Crystal; Space group; Method; Result; observed
rock-salt strontium monotelluride; Fm-3m; r2SCAN+rVV10; "density ρ 4.83 g/cc; atomisation energy per atom 4.26 eV atom⁻¹"; density 4.83 g/cm³ (rock-salt), cohesive energy 660 kJ/mol, or 3.42 eV per atom (heats of formation)
magnesium diiodide (MgI2); P-3m1; r2SCAN+rVV10; "density ρ 3.77 g/cc; energy relative to competing phases 305 meV atom⁻¹; atomisation energy per atom 2.47 eV atom⁻¹"; MgI2 (hexagonal, P-3m1): density 4.43 g/cm³
L12 Pt3Ga; -; GGA-PBE; "density ρ 17.75 g/cc; energy relative to competing phases 15 meV atom⁻¹; atomisation energy per atom 5.24 eV atom⁻¹; density of states at the Fermi level 0.74 per eV per atom"; -
barium palladium antimonide (Ba2PdSb); Fm-3m; r²SCAN; "density ρ 6.17 g/cc; energy relative to competing phases 251 meV atom⁻¹; atomisation energy per atom 3.49 eV atom⁻¹; density of states at the Fermi level 0.28 per eV per atom"; -
bismuth cadmium indium oxide (BiCd2InO6); R3; r²SCAN; "density ρ 7.85 g/cc; energy relative to competing phases -11 meV atom⁻¹; atomisation energy per atom 3.69 eV atom⁻¹"; -
intermetallic LiNiGa2; Fm-3m; r2SCAN+rVV10; "density ρ 6.92 g/cc; energy relative to competing phases 6 meV atom⁻¹; atomisation energy per atom 3.54 eV atom⁻¹; density of states at the Fermi level 0.23 per eV per atom"; -
niobium iron antimonide (NbFeSb); F-43m; r2SCAN+rVV10; "density ρ 8.71 g/cc; energy relative to competing phases -23 meV atom⁻¹; atomisation energy per atom 5.10 eV atom⁻¹"; -
CsSrAl5Sn; P4/nmm; r2SCAN+rVV10; "density ρ 3.76 g/cc; energy relative to competing phases 33 meV atom⁻¹; atomisation energy per atom 3.35 eV atom⁻¹; density of states at the Fermi level 0.23 per eV per atom"; -
GaZrSe; I4/mmm; r2SCAN+rVV10; "density ρ 6.95 g/cc; energy relative to competing phases 29 meV atom⁻¹; atomisation energy per atom 5.01 eV atom⁻¹; density of states at the Fermi level 0.43 per eV per atom"; -
europium niobium fluoride (EuNbF6); P-1; r²SCAN; "density ρ 5.69 g/cc; energy relative to competing phases 72 meV atom⁻¹; atomisation energy per atom 5.31 eV atom⁻¹"; -
Sr4Al6O12Te; I-43m; r²SCAN; "density ρ 3.33 g/cc; energy relative to competing phases -14 meV atom⁻¹; atomisation energy per atom 6.06 eV atom⁻¹"; -
niobium dioxide bromide (NbO2Br); P2_1/m; r2SCAN+D4; "density ρ 4.84 g/cc; energy relative to competing phases -9 meV atom⁻¹"; -